DFT results

HSE06 predicts that Y on Zr's site next to interstitial H in HfZrO4 (Pc) (an ordered alloy, in its lowest form at each charge) (remark: not checked against measurements) has a relaxation volume (charge 0) of 7.6 Å³, a slope of the formation energy with tensile biaxial strain in the (001) plane (charge 0) of -127 meV/% and a slope of the formation energy with tensile strain under uniaxial stress along [100] (charge 0) of -37 meV/%.
r2SCAN+rVV10 gives an initially clean SrO-ended tetragonal SrTiO3(001) slab in which 2.5 O nm⁻² have each been replaced by 2 Br (cell area 1.21 nm²) (remark: a rebuilt layer, which a real surface needn't reach) a mean Bader charge before the modification (surface Sr bonded to 2 Br of the added atoms) of 1.61 e, a mean Bader charge after the modification (surface Sr bonded to 2 Br of the added atoms) of 1.60 e, a mean length of the intact back bonds to O before the modification (surface Sr bonded to 2 Br of the added atoms) of 2.662 Å and a mean length of the intact back bonds to O after the modification (surface Sr bonded to 2 Br of the added atoms) of 2.662 Å.
DD-RSH-CAM predicts that the carbon interstitial in monoclinic ZrO2 (P2_1/c) (remark: a lower state may be missing; this method missed its lab check) has a lowest stable charge of -2 e.
r2SCAN gives magnesium at the indium position complexed with nitrogen at the oxygen position in bixbyite In2O3 (charge +2, C1 symmetry, atom: the defect's N, with 1 O, 1 Mg and 2 In as neighbours) an on-site force constant (stiffest axis, with all other atoms held) of 55.3 eV/Å², an on-site force constant (middle axis, with all other atoms held) of 4.48 eV/Å² and an on-site force constant (softest axis, with all other atoms held) of 2.84 eV/Å².
r2SCAN on r2SCAN+rVV10 geometries predicts that the reaction Si-O + HCl → Si-Cl + H-O of one molecule with one Si-O bond in Hf2Si2O5N2 (amorphous) (attack at the Si of one SiO3N1 unit, 1.61 Å bond picked for low saddle-point energy, leaving O shared by 2 Si with a bridging angle of 176°) (remark: the same calculation in r2SCAN+rVV10 missed its lab check on reaction energies; a learned potential made the glass; the search is unsure in glasses with a metal; the attacked bond doesn't fully break) has a reaction energy (from the free gas and the empty glass, negative if favourable) of 0.65 eV.
r2SCAN molecular dynamics gives one impact of a neutral 50 eV Ar atom on clean (-111) surface of monoclinic HfO2 (incident at 75° from the normal, on a line that passes 0.52 Å from O at the top and 1.84 Å from Hf 0.9 Å below the top, slab at 0 K, depths below the host's highest atom, negative above it) (remark: one trajectory, not a mean) a distance from the projectile to its nearest atom (at 112.5 fs) of 3.27 Å.
ωB97X-D3(BJ) predicts that the product complex of the gas-phase ligand exchange Pt(CH3)2(cod) + AlH(CH3)2 → PtH(CH3)(cod) + Al(CH3)3 (singlet; cod: 1,5-cyclooctadiene) has a Pt-C distance (bond that the reaction breaks) of 3.27 Å, a Pt-C Mayer bond order (bond that the reaction breaks) of 0.06, a Al-H distance (bond that the reaction breaks) of 1.98 Å, a Al-H Mayer bond order (bond that the reaction breaks) of 0.27, a Pt-H distance (bond that the reaction forms) of 1.61 Å and a Pt-H Mayer bond order (bond that the reaction forms) of 0.67.
RPBE//rev-vdW-DF2 gives O abstraction from HCOOH* forming CHOH* and O* on Ir(111) functionalized with 3.1 acac per nm² (1.61 nm² cell, acac: acetylacetonate) (remark: the layer has a lower arrangement that the search missed; counts from the reactant's rearranged layer; the top may be too high, as its layer is in a higher form than the reactant's; the search may have missed a lower arrangement of the layer; it binds differently on the clean surface; the clean surface's cell may differ in width) an energy of the transition state less that on the clean surface, both relative to the gas of 1.67 eV.